{"formula": "gas-phase reaction RuF3 + NH3 → RuF2(NH2) + HF", "xc": "transition-state theory on CCSD(T)//PBE0-D3(BJ)", "remark": "not checked against measurements; the saddle lies below the separated products; a ground state's spin is unsure; the program warned about an electronic state; the reactants first form a complex; the products need a change of spin; the barrier from the reactants' complex may be much higher; at the collision or kT/h limit", "decadic logarithm of the rate per molecule (s⁻¹) at T = 200 °C with 100 Pa of the co-reactant": 7.0}
{"formula": "gas-phase reaction Mg(OtBu)2 + NH3 → Mg(NH2)(OtBu) + tBuOH", "xc": "transition-state theory on PBE0-D3(BJ)", "remark": "not checked against measurements; the saddle lies below the separated products; the reactants first form a complex; the barrier from the reactants' complex may be much higher", "decadic logarithm of the rate per molecule (s⁻¹) at T = 200 °C with 100 Pa of the co-reactant": 3.0, "decadic logarithm of the rate per molecule (s⁻¹) at T = 300 °C with 100 Pa of the co-reactant": 4.1, "decadic logarithm of the rate per molecule (s⁻¹) at T = 400 °C with 100 Pa of the co-reactant": 5.0}
{"formula": "gas-phase reaction Sc(OtBu)3 + NH3 → Sc(NH2)(OtBu)2 + tBuOH", "xc": "transition-state theory on ωB97M(2)//PBE0-D3(BJ)", "remark": "not checked against measurements; the saddle lies below the separated products; the reactants first form a complex; the barrier from the reactants' complex may be much higher", "decadic logarithm of the rate per molecule (s⁻¹) at T = 200 °C with 100 Pa of the co-reactant": -1.1, "decadic logarithm of the rate per molecule (s⁻¹) at T = 300 °C with 100 Pa of the co-reactant": 0.5, "decadic logarithm of the rate per molecule (s⁻¹) at T = 400 °C with 100 Pa of the co-reactant": 1.6}